pristine (-111) facet of m-ZrO2, surface Zr atom (bonded to 6 O and 2 H, and to B of the adsorbate; 1.3 Å below the adsorbate-free surface's top heavy atom) beside reacted B2H6 (rearranged), coverage 0.75 per nm² by r²SCAN on r²SCAN+rVV10 geometries (remark: other products may be lower) → Bader charge of Zr (ground state) 2.62 e, Bader charge of Zr (with the core hole, counting its charge) 2.65 e